{"formula": "orthorhombic CaBaSiS₄", "sg": "Pnma, orthorhombic", "xc": "an estimate of Eu²⁺'s light (r2SCAN+U ΔSCF and a learned potential's force constants, scaled to measurement)", "estimated energy of the Eu(II) 5d → 4f emission transition [eV]": 2.43}